Calculated properties

Task: estimate the r2SCAN result for WNiRhPt (I-4m2).
Answer: W-site V_zz -3.90 ×10²¹ V/m², EFG asymmetry parameter η at the W site 0.00, Ni-site V_zz -3.66 ×10²¹ V/m², EFG asymmetry parameter η at the Ni site 0.00, Ni quadrupolar coupling constant C_Q (absolute value) 14.4 MHz and Ni NQR frequency ν_NQR (highest line) 7.18 MHz

Q: What does r2SCAN+rVV10 give for ZrTaTe4 (P-3m1)?
A: The Zr-site V_zz is -4.98 ×10²¹ V/m², the EFG asymmetry parameter η at the Zr site is 0.00, the Zr quadrupolar coupling constant C_Q (absolute value) is 21.2 MHz, the Zr NQR frequency ν_NQR (highest line) is 6.36 MHz, the Ta-site V_zz is -20.1 ×10²¹ V/m² and the EFG asymmetry parameter η at the Ta site is 0.00.

Q: What does r2SCAN give for Mg2CoSn2 (P21/m)?
A: The Co-site V_zz is 1.93 ×10²¹ V/m², the EFG asymmetry parameter η at the Co site is 0.28, the Co quadrupolar coupling constant C_Q (absolute value) is 19.6 MHz and the Co NQR frequency ν_NQR (highest line) is 4.17 MHz.

Q: What does r2SCAN+rVV10 give for Sr5In2Bi6 (Pbam)?
A: The In-site V_zz is 7.47 ×10²¹ V/m², the EFG asymmetry parameter η at the In site is 0.13, the In quadrupolar coupling constant C_Q (absolute value) is 140 MHz and the In NQR frequency ν_NQR (highest line) is 23.2 MHz.